DFT results

Calculations on CsBe2PH2 in Cmcm with HSE06 yield a computed band gap of 3.25 eV. With HSE06, we obtain for PdRhLaGe2 in P4/nmm a computed band gap of 0.00 eV. With HSE06, we obtain for Ba2GdCmO6 in Fm-3m a computed band gap of 0.00 eV. Calculations on TiTlCsF6 in P312 with HSE06 yield a computed band gap of 5.29 eV. With r²SCAN+rVV10, we obtain for Cs2SbBr5Cl in I4mm a computed band gap of 0.00 eV. With HSE06, we obtain for In3ScF6 in I4/m a computed band gap of 2.69 eV. Calculations on Pt6RhSb in P4/mmm with HSE06 yield a computed band gap of 0.00 eV. With HSE06, we obtain for Rb2HgO in Cm a computed band gap of 1.47 eV. With r2SCAN, we obtain for IrNi2Co in I-4m2 a computed band gap of 0.00 eV. Calculations on Sn2MnTe4 in C2/m with HSE06 yield a computed band gap of 0.00 eV. With HSE06, we obtain for ZnCeSbN in P4/nmm a computed band gap of 0.35 eV. Calculations on ZrRu3C in Pm-3m with HSE06 yield a computed band gap of 0.00 eV.